Simulation summary

MACE-MPA-0 (machine-learned potential) gives ZnBi2SnO6 (space group R3) (+1.5% uniaxial strain along [11-20], other dimensions held) an energy relative to the unstrained cell of 1.521 meV/atom and a uniaxial stress, positive in tension of 2.294 GPa.
LAK predicts that AlIn2P3 (space group P-3m1, No. 164) (P-3m1 site ordering, fraction of unlike pairs = 17%) has a density of states within about 0.4 eV of the Fermi level of 0.327 states/eV per atom.